First-principles data

Task: estimate the GGA-PBEsol result for BiSn2Ni [P21/m, No. 11].
Answer: mean distance d_avg of the 9 nearest atoms from the Ni site 2.853 Å